the reaction Ru(PhEt)(chd)* → Ru(cyclo[C(CHCH3)CHCHCHCHCH])(chd)* + H* on Ru(0001) precovered with 0.6 PhEt per nm² (1.59 nm² cell, PhEt: ethylbenzene, chd: 1,3-cyclohexadiene) was studied in harmonic transition-state theory on r2SCAN+rVV10//rev-vdW-DF2 (remark: the same calculation in rev-vdW-DF2 missed its lab check on clean surfaces' barriers; may be too fast, as any rise to the separated fragments isn't counted), where its 200 °C forward rate constant, log10(k/s⁻¹) equals 10.8, its 300 °C forward rate constant, log10(k/s⁻¹) equals 11.2 and its 400 °C forward rate constant, log10(k/s⁻¹) equals 11.5.